Computed values

SevenNet-0+D3(BJ) (machine-learned potential) predicts that CaMgSn2O6 in Imm2 has a formation energy of -2.24 eV per atom.

r2SCAN gives Cs2Li4Br3Cl3 in I222 a formation energy of -2.01 eV per atom.

MACE-MPA-0 (machine-learned potential) gives Cu2AlGa3O8 in R-3m a formation energy of -1.78 eV per atom.

HSE06 predicts that CsRb2ScP2O8 in P-3m1 has a formation energy of -2.65 eV per atom.

rSCAN predicts that zircon ScVO4 (remark: doubtful: it includes the strain energy of another functional's geometry) has a formation energy of -3.19 eV per atom.

r2SCAN gives BaPbZr2O6 in Imm2 a formation energy of -3.15 eV per atom.

PBEsol gives MgAg2SnTe4 in I-4 a formation energy of -0.26 eV per atom.

TM predicts that ScInZnSe3 in Cmcm has a formation energy of -0.99 eV per atom.